| Crystal | Space group | Theory | Result |
|---|---|---|---|
| KNaZn3O4 | Cm | DFT (PBEsol) | Hill shear modulus 29.73 GPa; aggregate Young's modulus Y (VRH) 79.54 GPa; ν_VRH 0.338; polycrystalline P-wave velocity 5.217 km s⁻¹; transverse elastic wave velocity in the polycrystal 2.583 km s⁻¹ |
| tetragonal InAuNi2 | P4/mmm, #123 | PET-OMat-S (machine-learned potential) | Hill shear modulus 55.30 GPa; aggregate Young's modulus Y (VRH) 146.9 GPa; ν_VRH 0.328; polycrystalline P-wave velocity 4.237 km s⁻¹; transverse elastic wave velocity in the polycrystal 2.142 km s⁻¹; Debye temperature ΘD from the average sound velocity 291.3 K |
| NaIrS2 | R3m | PET-MAD-S 1.6 (machine-learned potential) | Hill shear modulus 31.04 GPa; aggregate Young's modulus Y (VRH) 81.53 GPa; c11 155.6 GPa; c12 53.48 GPa; c13 40.35 GPa; c33 97.01 GPa |
| La2AsTe | P4/mmm | SevenNet-0 (machine-learned potential) | Hill shear modulus 20.74 GPa; aggregate Young's modulus Y (VRH) 55.36 GPa; c11 86.11 GPa; c12 62.99 GPa; c13 19.41 GPa; c33 127.2 GPa |
| orthorhombic AlWMo | Fmm2, #42 | MACE-MPA-0 (machine-learned potential) | Hill shear modulus 76.47 GPa; aggregate Young's modulus Y (VRH) 204.7 GPa; ν_VRH 0.338; polycrystalline P-wave velocity 5.330 km s⁻¹; transverse elastic wave velocity in the polycrystal 2.634 km s⁻¹; Debye temperature ΘD from the average sound velocity 353.8 K |
| hexagonal MgTi4C2P | P-6m2, #187 | PET-OMat-S (machine-learned potential) | Hill shear modulus 61.73 GPa; aggregate Young's modulus Y (VRH) 156.3 GPa; c11 226.8 GPa; c12 65.57 GPa; c13 55.93 GPa; c33 197.0 GPa |
| cubic InIrTiMg | F-43m, #216 | PET-OMat-S (machine-learned potential) | Hill shear modulus 40.10 GPa; aggregate Young's modulus Y (VRH) 109.3 GPa; c11 157.0 GPa; c12 121.3 GPa; c44 68.33 GPa; ν_VRH 0.363 |
| orthorhombic Al2Ga2N3P | Cmm2, #35 | DFT (PBEsol) | Hill shear modulus 82.50 GPa; aggregate Young's modulus Y (VRH) 209.3 GPa; ν_VRH 0.268; empirical-model Hv 12.46 GPa; polycrystalline P-wave velocity 7.816 km s⁻¹ |
| rhombohedral TlBa2AgI6 | R3, #146 | PET-MAD-S 1.6 (machine-learned potential) | Hill shear modulus 3.75 GPa; aggregate Young's modulus Y (VRH) 10.47 GPa; c11 21.09 GPa; c12 15.47 GPa; c13 14.93 GPa; c33 20.10 GPa |
| Ti2WAl | P4/mmm | PET-OMat-S (machine-learned potential) | Hill shear modulus 70.51 GPa; aggregate Young's modulus Y (VRH) 181.0 GPa; c11 219.5 GPa; c12 122.8 GPa; c13 93.49 GPa; c33 200.5 GPa |
| Li2PbGeCl6 | R3 | MACE-MPA-0 (machine-learned potential) | Hill shear modulus 6.41 GPa; aggregate Young's modulus Y (VRH) 16.62 GPa; c11 28.87 GPa; c12 15.39 GPa; c13 5.80 GPa; c33 18.15 GPa |
| CdTi2Mo | P4/mmm | PET-OMat-S (machine-learned potential) | Hill shear modulus 39.81 GPa; aggregate Young's modulus Y (VRH) 106.5 GPa; c11 199.4 GPa; c12 87.34 GPa; c13 77.87 GPa; c33 125.0 GPa |
| trigonal ordered Hg0.375Mg0.625S0.625Se0.375 | P3m1, #156 | DFT (PBEsol) | Hill shear modulus 15.82 GPa; aggregate Young's modulus Y (VRH) 43.22 GPa; c11 77.67 GPa; c12 47.65 GPa; c13 38.20 GPa |
| CuZnAlSe3 | Cm | PET-OMat-S+D3(BJ) (machine-learned potential) | Hill shear modulus 26.97 GPa; aggregate Young's modulus Y (VRH) 71.42 GPa; ν_VRH 0.324; polycrystalline P-wave velocity 4.558 km s⁻¹; transverse elastic wave velocity in the polycrystal 2.325 km s⁻¹; Debye temperature ΘD from the average sound velocity 277.7 K |
| monoclinic Zn2MgRb2Se4 | C2/m, #12 | DFT (PBEsol) | Hill shear modulus 17.40 GPa; aggregate Young's modulus Y (VRH) 43.84 GPa; ν_VRH 0.260; polycrystalline P-wave velocity 3.413 km s⁻¹; transverse elastic wave velocity in the polycrystal 1.943 km s⁻¹; Debye temperature ΘD from the average sound velocity 217.9 K |
| rhombohedral SnPbSeTe | R3m, #160 | PET-OMAD-S (machine-learned potential) | Hill shear modulus 16.86 GPa; aggregate Young's modulus Y (VRH) 44.98 GPa; c11 70.44 GPa; c12 21.12 GPa; c13 42.99 GPa; c33 51.37 GPa |